Formula, Case, Functional, Displacement of the P atom from the lattice site (charge +1) [Å]
fluorite CaF2, P dopant on a F site, r2SCAN, 2.46